DFT results

| crystal | space group | system | theory | formation energy [eV] |
|---|---|---|---|---|
| Sc3AgS | Pnma | neutral Ag vacancy, Ag-rich | r²SCAN | 1.32 |
| Sc5HfN4 | C2/m, No. 12 | v_N[0] center, μ_N at the N-rich limit | r²SCAN | 4.54 |
| ordered CaHg0.5Zn0.5Se2 | I-42m, No. 121 | v_Zn[0] center, μ_Zn at the Zn-rich limit | r²SCAN | 3.33 |
| Sc3GeTe2 | Fddd, No. 70 | v_Te[0] center, μ_Te at the Te-rich limit | r²SCAN | 3.85 |
| SrY2O4 | Pnma, No. 62 | v_O[0] center, μ_O at the O-rich limit | r²SCAN | 7.06 |
| Ba3SrNb2O9 | P63/m | neutral O vacancy, O-rich | r²SCAN | 5.64 |
| Mg3Ag6Ga | P21/m, No. 11 | v_Mg[0] center, μ_Mg at the Mg-rich limit | r²SCAN | 0.80 |
| CuAlGeSe4 | I-4, No. 82 | v_Se[0] center, μ_Se at the Se-rich limit | r²SCAN | 2.31 |